Mg2Ni3N in R-3m / SevenNet-0 (machine-learned potential) / compression modulus 152 GPa
HgS in P3121 / revPBE / D(E) averaged from about 0.2 eV below to about 0.2 eV above EF 0.301 states/eV per atom